| crystal | space group | system | method | result |
|---|---|---|---|---|
| LaFe₂Al₂B | P4/mmm, No. 123 | - | r2SCAN meta-GGA | bulk modulus B 98 GPa |
| ScNiGe | Pnma, No. 62 | - | r2SCAN meta-GGA | total magnetic moment per atom 0.00 μB per atom |
| TiTc2Sb | Fm-3m | (110) surface | GGA-PBEsol | vacuum work function 4.35 eV |
| Cu11Ag9 | Cm | - | r2SCAN meta-GGA | volume 14.1 Å^3/atom |
| In₂Bi | P6₃/mmc, No. 194 | - | r2SCAN+rVV10 | formation energy 0.02 eV/atom |
| Hf₂CuGe₄(010) surface | Cmcm, No. 63 | slab: large | r2SCAN meta-GGA | fluorine adsorption energy calculated with the r²SCAN functional -1.157 eV |
| copper germanium sulphide | Imm2, No. 44 | - | r2SCAN meta-GGA | total magnetic moment per atom 0.00 μB per atom |
| β-HfMo2O8 | C2/c | face: (0 0 1) | a search for surface states (r2SCAN) | calculated part of the energy gap Eg taken up by surface states 0.19 eV; calculated in-gap extent of occupied surface states above the bulk VBM 0.19 eV; calculated extension of empty surface states into the gap from the conduction band edge 0.00 eV |
| Ba₂PdGe₃(010) surface | Fmmm, No. 69 | - | r2SCAN meta-GGA | surface formation energy 0.89 J m⁻² |
| Ba₂La₂Se₅ | Cmcm, No. 63 | - | HSE06 hybrid DFT | calculated smallest direct band-gap energy Eg,dir 2.29 eV; calculated band gap with SOC 2.13 eV |
| langasite-type La₃Zn₃Ge₂SbO₁₄ | - | - | DD-RSH-CAM with spin-orbit coupling | calculated DD-RSH-CAM direct–fundamental gap difference Eg,dir − Eg 0.05 eV |
| Ba₃In₂Sn₃ | Cmcm, No. 63 | - | r2SCAN+rVV10 | shear modulus of elasticity 21 GPa; Young's modulus 53 GPa |